DFT results

r²SCAN run on MgN₅Ti₄ (Immm, #71), (105) slab finished: specific surface energy = 1.40 J m⁻²
r2SCAN+rVV10 run on C₂O₇S (P2₁, #4), (001) slab finished: specific surface energy = 0.12 J m⁻²
r²SCAN run on Mo₃TcV₄ (R3̄m, #166), (112̄0) slab finished: specific surface energy = 3.00 J m⁻²
r²SCAN run on Co₄Cu₃Hf₄Mg₃Sb₇ (R3, #146), (022̄1) slab, ISPIN = 1 (remark: may be polar) finished: specific surface energy = 1.46 J m⁻²
r²SCAN run on La₇O₂₄Sc₈Th (P1̄, #2), (101̄) slab finished: specific surface energy = 1.22 J m⁻²
r²SCAN run on Cr₂B (dichromium boride) (I4/mcm, #140), (101) slab, ISPIN = 1 finished: specific surface energy = 3.67 J m⁻²
r²SCAN run on SSeTi (Imma, #74), (211) slab finished: specific surface energy = 0.54 J m⁻²
r²SCAN run on ZrO2 (P42/nmc), (001) surface finished: specific surface energy = 1.39 J m⁻²; vs measured: ZrO2 (tetragonal, P42/nmc): mean surface energy 0.9 J/m² (nanostructure, surface enthalpy, nanocrystalline samples, area from XRD crystallite size, oxide melt solution calorimetry)
r²SCAN run on GeRu₄Si₃Zn (Cmcm, #63), (010) slab finished: specific surface energy = 0.66 J m⁻²
r²SCAN run on Gd8Si4O19 (P21), (100) surface (remark: may be polar) finished: specific surface energy = 0.83 J m⁻²
r2SCAN+rVV10 run on GaInTe₂ (R3m, #160), (123̄2) slab finished: specific surface energy = 0.30 J m⁻²
r²SCAN run on Co₂Nb₃NiSi₃ (Pnma, #62), (120) slab finished: specific surface energy = 2.69 J m⁻²
GGA-PBEsol run on alpha-tungsten monoboride (I4₁/amd, #141), (112) slab finished: specific surface energy = 2.71 J m⁻²
r2SCAN+rVV10 run on Rh₃SbTe₂ (Cmcm, #63), (311) slab (remark: perhaps lowered by a distortion) finished: specific surface energy = 0.80 J m⁻²
r²SCAN run on GaN₃Ra₃ (P6₃/m, #176), (101̄1) slab finished: specific surface energy = 0.40 J m⁻²
r²SCAN run on Y2(CO3)3 (Amm2), (011) surface finished: specific surface energy = 0.52 J m⁻²